Compound & Case & Theory & Remark & Result \\
\hline
a-In–Ga–Zn–O with cation ratio In:Ga:Zn = 2:1:2 & O atom (bonded to 2 Ga and 1 Zn; 2.41 Å from the defect) at interstitial H (charge -1; as H on metal; nearest metals Zn at 1.6 Å, Zn at 1.7 Å, Ga at 2.8 Å, Zn at 3.3 Å and Ga at 3.3 Å) & r2SCAN & such values missed their lab check; a learned potential made the glass; usually not the lowest form at this charge; the sign means little, as η is near 1 & quadrupole coupling C_Q of ¹⁷O -4.62 MHz; field-gradient asymmetry η 0.98 \\
gaseous IrH(CO) & name: carbonylhydridoiridium & binary-encounter-Bethe (BEB) theory on Hartree-Fock orbitals with an ωB97M-V threshold & not checked against measurements; Hartree-Fock's electronic state may differ from DFT's & total electron-impact ionization cross section at 70 eV 9.78 Å²; total electron-impact ionization cross section at 100 eV 9.60 Å²; total electron-impact ionization cross section at 200 eV 7.82 Å²; total electron-impact ionization cross section at 500 eV 4.72 Å²; total electron-impact ionization cross section at 1000 eV 2.89 Å² \\